Computed values

PtAl$_{2}$Te$_{4}$ (I4/m, No. 87) | HSE06+D3 | calculated smallest direct band-gap energy E$_{g}$,dir: 2.17 eV | calculated band gap including spin-orbit coupling: 1.77 eV | density: 6.71 g cm⁻³ | decomposition energy (negative if stable): 117 meV per atom
MnFeGe$_{2}$ (P2$_{1}$, No. 4) | DFT (r2SCAN) | shear modulus G: 51 GPa | elastic modulus (E): 131 GPa
MgNi2-type TaZn$_{2}$ | Ziman's formula (on r²SCAN's electron-phonon coupling, with PBEsol's spin-orbit correction) | (1/ρ)(dρ/dT) of the phonon-limited resistivity at room temperature in r2SCAN with any SOC correction: 0.359 % per K
tantalum borate (I4$_{1}$/amd, No. 141), temperature: 300, mass of: Ta, mass: 45.0 | Boltzmann equation in r²SCAN, with Ta's mass set to 45 | wave-like tunneling fraction of the lattice thermal conductivity at room temperature from the Boltzmann transport equation in r2SCAN with the mass of one element altered: 1.04 % | relative weight of four-phonon processes in the scattering of heat-conducting phonons at room temperature after changing the mass of one atomic species (r2SCAN Boltzmann transport): 2.2 % | mean free path Λ$_{50}$ at which the normalized cumulative κ$_{lat}$ reaches 0.5 (r²SCAN BTE, one element's mass modified, T = 300 K): 82.9 nm | κ$_{ph}$,a (300 K, r2SCAN BTE, modified mass for one atomic species): 51.14 W/(m·K) | κ$_{L}$ along b at room temperature (r2SCAN, phonon BTE, modified mass for one element): 51.14 W/(m·K) | r²SCAN Boltzmann transport lattice thermal conductivity κ$_{lat}$ along c at room temperature with an artificial mass for one element: 72.22 W/(m·K)
Se$_{8}$S (C2, No. 5) | perturbation theory (r²SCAN) | ε$_{∞}$ (AMSET input): 7.6
scandium iodide (R$\bar{3}$c, No. 167) | DFT (r2SCAN) | compression modulus: 21 GPa
VO2 (Pmma) | r²SCAN+U | shear modulus G: 112 GPa | elastic modulus (E): 291 GPa
La$_{3}$CuO$_{6}$ (P2/m, No. 10) | the Bethe-Salpeter equation for an X-ray absorption spectrum (on r²SCAN's bands) (remark: at one of O's 2 sites) | X-ray absorption cross section at the first maximum of the oxygen K edge from the Bethe–Salpeter equation: 1.61 Mb